Ge₃Si₃C₂ (R3m)
functional: GGA-PBEsol
volume per atom: 16 Å³/atom